DFT results

| compound | symmetry | theory | refractive index at long wavelengths | electronic permittivity | refractive index at 589 nm | birefringence at long wavelengths | birefringence at 589 nm | Abbe number |
|---|---|---|---|---|---|---|---|---|
| K2AcReN4 | I-4 | r²SCAN shifted to the HSE06 gap | 2.21 | 4.89 | 2.35 | 0.059 | 0.081 | 11 |